Simulation summary

We ran hybrid DFT (HSE06) on Ta2CrIr (P4/mmm) (ε_biax = -2.4% in the (001) plane) (remark: without LO-TO splitting) and found that its top zone-centre optical mode is 299 cm^-1.
When NiAu7 (Fm-3m) is calculated with DFT (r2SCAN), the room-temperature resistivity is 4.9 uOhm cm.
We ran DFT (r2SCAN) on ordered LaSn0.25Ge0.75 (Cm) and found that its electronic DOS in a window of about ±0.4 eV centered on the Fermi energy is 0.730 states/eV per atom, its maximum phonon frequency at Γ (simulation cell) is 166.5 cm^-1 and its mixing enthalpy with respect to Cmcm LaSn and Cmcm LaGe is 21.47 meV/atom.
When Ta3VNb2Ru2 (Fmmm) is calculated with hybrid DFT (HSE06), the enthalpy of formation is -0.34 eV/atom.
When InGeO3 (P-31m) is calculated with rVV10, the elastic stiffness coefficient c13 is 59.93 GPa, the elastic stiffness coefficient c33 is 125.4 GPa, the elastic stiffness coefficient c44 is 24.82 GPa, the ν_VRH is 0.325, the aggregate compressional wave velocity VP is 5.380 km/s and the transverse acoustic velocity vT in polycrystalline form is 2.738 km/s.
When NiGaP (F-43m) is calculated with DFT (r2SCAN), the room-temperature resistivity is 23.9 uOhm cm.
We ran WC on LiNbO3 (P4mm) and found that its calculated Eg is 1.97 eV. When LiNbO3 (phase not stated) is measured, the band gap is 4.19 eV (6 K, indirect, optical absorption).
When NbTiN2 (Pmc2_1) (at the lattice parameters of NbMoN2) is calculated with hybrid DFT (HSE06), the calculated Eg is 0.00 eV.
We ran DFT-PBEsol on BaMgTe2 (P4/mmm) and found that its Debye characteristic temperature from elastic data is 195.7 K.
We ran hybrid DFT (HSE06) on rutile-type TaO2 (remark: doubtful; without LO-TO splitting) and found that its top zone-centre optical mode is 793 cm^-1.
We ran DFT (LDA) on ordered In0.5Al0.5P0.5Sb0.5 (Pmm2) (ε_biax = -1% in the (001) plane) and found that its volume is 26.2 A^3/atom.
When IrAu3 (I4/mmm) is calculated with DFT (r2SCAN), the volume is 16.6 A^3/atom.